DFT results

At the BLYP level, the (11-20) facet of wurtzite cadmium monoxide (film thickness 7.3 Å) (remark: doubtful: it includes the strain energy of another functional's geometry) shows a specific surface energy of 0.69 J/m2. As measured, CdO (Fm-3m) has a mean surface energy of 0.5 J/m² (rough surface enthalpy from heat of dissolution of powder, heat of solution calorimetry).